DFT results

ωB97M-V/SMD//B3LYP-D4 with no outer waters run on [NbO(O2)(OH)3(H2O)]2- (solvent: water), distorted pentagonal bipyramidal, singlet, ligand bound by 2 O; ligand, in any protonation state: peroxide finished: lowest Wiberg bond order from Nb to the ligand's O = 0.62, highest Wiberg bond order from Nb to the ligand's O = 0.63, Wiberg bond index (WBI) of the Nb–oxo bond = 1.62, lowest Nb–hydroxide bond order (Wiberg) = 0.55, WBI_max(Nb–OH) = 0.57, Wiberg bond order between Nb and coordinated water = 0.13